B3N2P in I-4m2 by PBEsol on HSE06 bands+SOC (remark: doubtful) => hole mobility μh at 300 K (averaged over directions) 118.9 cm²/Vs, mobility of holes parallel to the basal plane at T = 300 K 159.3 cm²/Vs, hole mobility μ⊥ at 300 K (perpendicular to the strain plane) 159.3 cm²/Vs
tetragonal Sc₂InN₃ (scandium indium nitride) in I4/mmm, No. 139 by PBEsol on HSE06 bands+SOC (remark: doubtful) => hole mobility μh at 300 K (averaged over directions) 155.8 cm²/Vs, mobility of holes parallel to the basal plane at T = 300 K 232.6 cm²/Vs, μp (⊥ stress, avg., 300 K) 232.6 cm²/Vs
tetragonal PbTiO₃ (lead titanium oxide) in P4mm, No. 99, ε_biax = +1.5% in the (001) plane by PBEsol on HSE06 bands+SOC => hole mobility μh at 300 K (averaged over directions) 86.57 cm²/Vs, ⟨μh⟩ in the strained plane (300 K) 107.1 cm²/Vs, hole mobility μ⊥ at 300 K (perpendicular to the strain plane) 45.46 cm²/Vs
tetragonal ScAlN₂ (scandium aluminum nitride) in P4/mmm, No. 123 by PBEsol on HSE06 bands+SOC => hole mobility μh at 300 K (averaged over directions) 296.1 cm²/Vs, mobility of holes parallel to the basal plane at T = 300 K 387.1 cm²/Vs, 300 K hole mobility along the crystallographic c axis 114.3 cm²/Vs, 300 K mobility of holes in the loading direction 387.1 cm²/Vs, μp (⊥ stress, avg., 300 K) 250.7 cm²/Vs
tetragonal B₂NP in I4̄2d, No. 122, ε_biax = +1% in the (110) plane by PBEsol on HSE06 bands+SOC (remark: doubtful) => hole mobility μh at 300 K (averaged over directions) 124.2 cm²/Vs